harmonic transition-state theory on optB88-vdW//rev-vdW-DF2 run on the reaction Mo(PhMe)2* → Mo(PhMe)* + PhMe* on Mo(110) precovered with 9.1 NH per nm², 1.75 nm² cell (remark: the same calculation in rev-vdW-DF2 missed its lab check on clean surfaces' barriers; the layer has a lower arrangement that the search missed; the path may rise further; any barrier to entering the layer is left out; only an estimate, as no saddle converged; may be too fast, as any rise to the separated fragments isn't counted) finished: log10 γ (reaction probability per gas-phase collision with the surface, no blocking by the layer, 300 °C) = -3.8
harmonic transition-state theory on RPBE//rev-vdW-DF2 run on the reaction Rh(MeCp)(chd)* → Rh(cyclo[CH2CHCHCHCHCH])(MeCp)* + H* on Rh(100), chd: 1,3-cyclohexadiene (remark: a lower path, on which other bonds change too, may exist) finished: log10 of the reaction probability per incident gas molecule at 300 °C = -13.4
harmonic transition-state theory on RPBE//rev-vdW-DF2 run on the reaction Ni(CH2CHCH2)(Cp)* → Ni(CH2CHCH)(Cp)* + H* on Si-terminated NiSi2(111) precovered with 5.2 I per nm², 1.15 nm² cell (remark: the barrier may be too high, as the path starts above the reactants' lowest state; the barrier may be too low, as DFT didn't follow the whole path; any barrier to entering the layer is left out; may be too fast, as any rise to the separated fragments isn't counted) finished: log10 γ (reaction probability per gas-phase collision with the surface, no blocking by the layer, 300 °C) = -21.9
harmonic transition-state theory on optB88-vdW//rev-vdW-DF2 run on formation of 2 SiH3* from Si2H6* on Ir(111) with acac preadsorbed at an areal density of 3.1 nm⁻², 1.61 nm² cell, acac: acetylacetonate (remark: the same calculation in rev-vdW-DF2 missed its lab check on clean surfaces' barriers; the layer has a lower arrangement that the search missed; the layer rearranges into a higher form than its reference, and a lower one may exist; the search may have missed a lower arrangement of the layer; the path may rise further; any barrier to entering the layer is left out; only an estimate, as no saddle converged) finished: log10 γ (reaction probability per gas-phase collision with the surface, no blocking by the layer, 300 °C) = -6.6
harmonic transition-state theory on optB88-vdW//rev-vdW-DF2 run on H2O(ads) → OH(ads) + H(ads) on Ru(10-15) at a PhEt precoverage of 1.8 nm⁻², 1.69 nm² cell, PhEt: ethylbenzene (remark: the same calculation in rev-vdW-DF2 missed its lab check on clean surfaces' barriers; any barrier to entering the layer is left out) finished: log10 γ (reaction probability per gas-phase collision with the surface, no blocking by the layer, 300 °C) = -1.9
harmonic transition-state theory on optB88-vdW//rev-vdW-DF2 run on the reaction MoO2Cl2* → MoOCl2* + O* on Si-terminated Mo3Si(110) precovered with 14.8 H per nm², 1.35 nm² cell (remark: the same calculation in rev-vdW-DF2 missed its lab check on clean surfaces' barriers; the layer rearranges into a higher form than its reference, and a lower one may exist; a lower path, on which other bonds change too, may exist; may be too fast, as any rise to the separated fragments isn't counted) finished: log10 γ (reaction probability per gas-phase collision with the surface, no blocking by the layer, 300 °C) = 0.0
harmonic transition-state theory on optB88-vdW//rev-vdW-DF2 run on reaction CoCp2* → Co(cyclo[CCHCHCHCH])(Cp)* + H* on Co/Si-terminated CoSi(100) precovered with 5.1 CH3 per nm², 1.56 nm² surface supercell (remark: the same calculation in rev-vdW-DF2 missed its lab check on clean surfaces' barriers; any barrier to entering the layer is left out; may be too fast, as any rise to the separated fragments isn't counted) finished: log10 γ (reaction probability per gas-phase collision with the surface, no blocking by the layer, 300 °C) = 0.0
harmonic transition-state theory on optB88-vdW//rev-vdW-DF2 run on the reaction N2* → 2 N* on Si-terminated NbSi2(10-12) precovered with 5.9 N per nm², 1.53 nm² cell (remark: the same calculation in rev-vdW-DF2 missed its lab check on clean surfaces' barriers; the surface itself rearranges; counts from the reactant's rearranged layer) finished: log10 γ (reaction probability per gas-phase collision with the surface, no blocking by the layer, 300 °C) = -8.4
harmonic transition-state theory on RPBE//rev-vdW-DF2 run on reaction CoCp(CO)2* → CoCp(CO)* + CO* on Si-terminated CoSi2(111) precovered with 6.1 Co per nm², 1.49 nm² surface supercell (remark: may be too fast, as any rise to the separated fragments isn't counted) finished: log10 of the reaction probability per incident gas molecule at 300 °C = 0.0
harmonic transition-state theory on optB88-vdW//rev-vdW-DF2 run on Cl transfer to the surface (WOCl4* → WOCl3* + Cl*) on the Si-terminated (112) slab of tetragonal WSi2 with a preadsorbed W layer of 18.5 atoms nm⁻², 1.24 nm² surface supercell (remark: the same calculation in rev-vdW-DF2 missed its lab check on clean surfaces' barriers; the layer is metastable; may be too fast, as any rise to the separated fragments isn't counted; further bonds break past the saddle) finished: log10 of the reaction probability per incident gas molecule at 300 °C = 0.0